First-principles data

## cubic BN (F-43m) with Sn/(Sn+B) = 1.56% (1.3×10²¹ cm⁻³), periodic dopants in the neutral charge state, lattice vectors of the r2SCAN-relaxed undoped host
r2SCAN results
remark: the same calculation in HSE06 missed its lab check
relative shift in the optical (conductivity) effective mass caused by the spin–orbit interaction (undoped host, rigid-band model, matched electron concentration): 0.0 %

## S-substituted AlP (F-43m, 3.12% S occupancy on the P site, 7.6×10²⁰ cm⁻³), periodic dopants in the neutral charge state, lattice vectors of the r2SCAN-relaxed undoped host
r2SCAN results
remark: the same calculation in HSE06 missed its lab check
relative shift in the optical (conductivity) effective mass caused by the spin–orbit interaction (undoped host, rigid-band model, matched electron concentration): 0.0 %

## 3C-SiC (F-43m) with Se on 3.12% of the C sites (1.5×10²¹ cm⁻³), periodic array of neutral dopants, at the undoped r2SCAN lattice
r2SCAN results
remark: the same calculation in HSE06 missed its lab check
relative shift in the optical (conductivity) effective mass caused by the spin–orbit interaction (undoped host, rigid-band model, matched electron concentration): 0.0 %

## heavily copper-doped ZnSe (F-43m, 1.4×10²¹ dopant atoms/cm³ on 6.25% of the zinc sites), periodic dopants in the neutral charge state, lattice vectors of the r2SCAN-relaxed undoped host
r2SCAN results
remark: the same calculation in HSE06 missed its lab check
Δm*_opt/m*_opt due to SOC (undoped host, rigid bands, same p): 26 %

## cubic BN (F-43m) with Si/(Si+B) = 6.25% (5.3×10²¹ cm⁻³), periodic dopants in the neutral charge state, lattice vectors of the r2SCAN-relaxed undoped host
r2SCAN results
remark: the same calculation in HSE06 missed its lab check
relative shift in the optical (conductivity) effective mass caused by the spin–orbit interaction (undoped host, rigid-band model, matched electron concentration): 0.0 %